Simulation summary

Within DD-r2SCAN, F_i–S_Ge in diamond-cubic Ge in Fd-3m (in its lowest form at each charge) is found to have a relaxation volume for q = +1, EF at the VBM of 12.8 Å³, a relaxation volume of the defect with charge +1, electron chemical potential at the CBM of 20.6 Å³, a strain derivative of the defect formation energy, dE_f/dε, for biaxial tension in the (001) plane, q = +1, EF at the VBM of -77 meV/%, a strain derivative of the defect formation energy for uniaxial stress along [110] (tensile strain positive), charge state +1, EF at the VBM, minimum over defect orientations of -52 meV/% and a formation energy change per unit tensile strain under [110] uniaxial stress, highest value over orientations, q = +1, EF at the valence band maximum of -24 meV/%.

O on N's site next to Zn on Ga's site in wurtzite GaN in P63mc (in its lowest form at each charge) was studied in HSE06 hybrid DFT (remark: not checked against measurements), where its relaxation volume in charge state 0 equals 1.7 Å³, its slope of the defect formation energy versus biaxial strain in the (001) plane (tensile positive) for charge state 0 equals -38 meV/%, its strain derivative of the defect formation energy for uniaxial stress along [100] (tensile strain positive), charge state 0, minimum over defect orientations equals -14 meV/% and its rate of change of the formation energy with uniaxial-stress tensile strain along [100], q = 0, highest value over orientations equals -10 meV/%.

Within r2SCAN meta-GGA, bromine trapped by the nitrogen vacancy in Ta2N in P-31m (the lowest of the inequivalent N sites, Br next to 6 Ta and 3 N) (remark: rough, from a coarse k-mesh) is found to have a relaxation volume ΔV_rel of 17.6 Å³.

Within DD-r2SCAN, V_Si–F_O in zircon (ZrSiO4) (in its lowest form at each charge) (remark: not checked against measurements) is found to have a relaxation volume in charge state 0 of 2.7 Å³.

Within r2SCAN meta-GGA, a Cr_i center in cubic BAs in F-43m (in the lowest form on its migration path) (remark: not checked against measurements) is found to have a relaxation volume for q = +1, EF at the VBM of 14.9 Å³ and a relaxation volume of the defect with charge +1, electron chemical potential at the CBM of 13.8 Å³.

Within HSEsol, Ta on Sn's site next to Zn on Sn's site in rutile SnO2 in P42/mnm (in its lowest form at each charge) (remark: not checked against measurements) is found to have a relaxation volume for q = -1, EF at the VBM of -0.5 Å³, a relaxation volume of the defect with charge -1, electron chemical potential at the CBM of -9.0 Å³, a strain derivative of the defect formation energy, dE_f/dε, for biaxial tension in the (001) plane, q = -1, EF at the VBM of -20 meV/% and a dE_f/dε (uniaxial stress ∥ [100], tensile ε > 0, q = -1, EF = E_VBM) of -4 meV/%.

P on Si's site next to a vacancy of Si in 3C-SiC in F-43m (in its lowest form at each charge) was studied in DD-r2SCAN (remark: not checked against measurements), where its relaxation volume for q = -1, EF at the VBM equals 0.0 Å³, its relaxation volume of the defect with charge -1, electron chemical potential at the CBM equals 0.3 Å³, its biaxial strain coefficient of the defect formation energy ((001) plane, tensile positive), lowest value over all orientations, charge state -1, Fermi energy at the valence-band edge equals -45 meV/%, its biaxial strain coefficient of the defect formation energy ((001) plane, tensile positive), highest value over all orientations, charge state -1, Fermi energy at the valence-band edge equals 23 meV/%, its strain derivative of the defect formation energy for uniaxial stress along [110] (tensile strain positive), charge state -1, EF at the VBM, minimum over defect orientations equals -61 meV/% and its formation energy change per unit tensile strain under [110] uniaxial stress, highest value over orientations, q = -1, EF at the valence band maximum equals 26 meV/%.

A Co_i center in zinc-blende GaAs (in its lowest form at each charge) was studied in DD-r2SCAN, where its relaxation volume for q = +1, EF at the VBM equals 6.9 Å³, its relaxation volume of the defect with charge +1, electron chemical potential at the CBM equals 25.1 Å³, its strain derivative of the defect formation energy, dE_f/dε, for biaxial tension in the (001) plane, q = +1, EF at the VBM equals -37 meV/% and its dE_f/dε (uniaxial stress ∥ [110], tensile ε > 0, q = +1, EF = E_VBM) equals -18 meV/%.